DFT results

| Compound | Space group | System | experiment | Theory | Remark | Result |
|---|---|---|---|---|---|---|
| monoclinic AlSc<sub>3</sub>N<sub>4</sub> | #12 | (010) face, 6.2 Å thick | - | HSEsol | - | calculated min. direct gap 2.289 eV |
| cubic Cs<sub>4</sub>IBr<sub>3</sub> | #221 | - | - | PET-OMat-S (machine-learned potential) | - | bulk modulus B 9 GPa |
| Ti<sub>2</sub>CSn MAX phase | - | substitutional Ta impurity at the Ti site, 6.25% Ta doping | - | DFT (r2SCAN) | - | cell length a 3.172 Å; unit-cell parameter c 13.73 Å; average of the 3 shortest interatomic distances from the doping site 2.158 Å; atomic volume change ΔΩ/Ω<sub>0</sub> 0.273 % |
| BiSbSe3 | R3m | sheet, 2 layers | - | PBEsol+D3 | doubtful | electron affinity 5.1 eV |
| monoclinic Sn<sub>3</sub>HfSe<sub>8</sub> | #10 | freestanding sheet, 1L | - | PBE+D3(BJ) | - | electron affinity 5.7 eV |
| tetragonal TiNbO<sub>4</sub> | #119 | (100) face, 3.9 Å thick | - | DFT-PBE | - | average nearest-neighbor distance 1.882 Å; geometric slab thickness excluding atomic radii 2.343 Å; minimum interatomic distance 1.813 Å |
| orthorhombic SiGe | #38 | neutral Ge vacancy (next to 2 Ge and 2 Si), in-plane biaxial strain of -1.2%, (100) orientation (pseudocubic {110}), 32-atom simulation cell, Ge-rich growth conditions | - | DFT (r2SCAN) | doubtful: it includes the strain energy of another functional's geometry | energy of formation 3.6 eV |
| orthorhombic TiHf<sub>3</sub>C<sub>4</sub> | #65 | - | - | revTPSS | doubtful: it includes the strain energy of another functional's geometry | E<sub>f</sub> -1.1 eV/atom |
| trigonal ZnHgMgTe<sub>3</sub> | #156 | (11-20) face, 9.0 Å thick | - | hybrid DFT (HSE06) | - | valence band maximum below the vacuum level 5.8 eV |
| tetragonal Li<sub>4</sub>PH | #88 | (001) face, 9.0 Å thick | - | PET-OMat-S+D3(BJ) (machine-learned potential) | - | surface energy 0.9 J/m2 |
| trigonal Mg<sub>3</sub>S<sub>2</sub>Se | #156 | substitutional Br impurity at the S site (site 2 of 2), 1 of 8 replaced | - | PW91 | - | calculated width of the largest electronic gap close to E<sub>F</sub> 2.489 eV; calculated ε(lowest unoccupied) − ε(highest occupied) 0.000 eV |
| Ta | Im-3m | (110) surface, 7.0 Å film | Ta (bcc, Im-3m): mean surface energy = 2.8 J/m² | DFT (r2SCAN) | - | surface energy 2.5 J/m2 |